DFT results

M-phase (P21/c) Hf0.5Zr0.5O2 (001) film with 6 layers of metal ions and vacuum on both sides, Hf and Zr in alternate planes, 2×1 cell, bare, doped with 1 La for Hf and 1 F for O per 53 Å² cell, dopants in the outermost cation layer at the face with the lower vacuum level before doping | r²SCAN+rVV10 (remark: this method missed its lab check) | segregation energy from the film's middle (negative if favorable) -2.260 eV per La